Compound, Symmetry, System, Functional, Remark, Result
monoclinic ZnInGeAs3, Cm, -, r²SCAN+D3(BJ)-ATM, -, mean atomic volume 24.2 Å³/atom
monoclinic LuYO4 (010), Cm, 3.6 Å film, r²SCAN, -, valence band maximum below the vacuum level 4.95 eV
rock-salt CrN, Fm-3m, "(001) surface, 4.1 Å film", PBEsol+SOC, not the ground state; doubtful, net magnetic moment μ 0.65 μB/atom
monoclinic Pb4O2SBr2, C2/m, "two-dimensional structure, 1 layer", r²SCAN, -, valence band maximum below the vacuum level 5.64 eV
monoclinic K2PbSn2Se4 (010), C2/m, 6.2 Å film, HISS+SOC, -, theoretical band gap 1.53 eV
monoclinic Sr2ZnNAs (010), P2_1/m, 4.0 Å film, N12-SX, -, valence band maximum below the vacuum level 3.14 eV
ZrFe4P2, P42/mnm, "O substituting for P, 1 in 8", PBEsol+DMFT, -, maximum long-time d-shell magnetic moment in the paramagnetic phase 0.672 Bohr magnetons; maximum equal-time d-shell moment 1.915 Bohr magnetons
tetragonal Pd3Cu2 (110), P4/mmm, 7.7 Å film, HSEsol, doubtful, "near-Fermi-level density of states (DOS, window half-width ≈ 0.2 eV) 0.493 states/eV per atom"
rhombohedral RuCoNi2 (10-10), R-3m, 5.1 Å film, HSE06, doubtful: it includes the strain energy of another functional's geometry, surface energy per unit area 1.79 J m⁻²
cubic ScAgZn2, F-43m, "Pd_{Ag} defect, 1 in 8", HSEsol, -, "near-Fermi-level density of states (DOS, window half-width ≈ 0.4 eV) 0.355 states/eV per atom"
tetragonal LaVNiP2, I-4m2, -, PBEsol, without LO-TO splitting, ω_max(Γ) 426 cm⁻¹
rhombohedral BaNiF6 (11-20), R-3m, 11.0 Å film, HISS+SOC, -, theoretical band gap 4.73 eV